Calculated properties

* Mg-Ti-Au compound MgTiAu2 (Fm-3m): r2SCAN colour CIELAB (L*) 72, colour CIELAB (a*) 0.00, colour CIELAB (b*) 3, colour CIELAB (C*) 3
* Ag2In6Sn (C2/m): r2SCAN electrons per atom (filled shells, Ag 4d) 9.7, band centre from the Fermi level (filled shells, Ag 4d) -5.45 eV, electrons per atom (filled shells, In 5s) 1.3, band centre from the Fermi level (filled shells, In 5s) -5.05 eV, electrons per atom (filled shells, In 5p) 1.9, band centre from the Fermi level (filled shells, In 5p) -3.47 eV
* La-Pd-Cu-Ga compound LaPdCuGa2 (P4/nmm): r2SCAN width of hyperbolic range 0.00 eV, mean interband ε2 from 800 to 2500 nm 36
* Li-Sn compound Li2Sn5 (P4/mbm): r2SCAN states at Fermi level with spin-orbit coupling 0.37 per eV per atom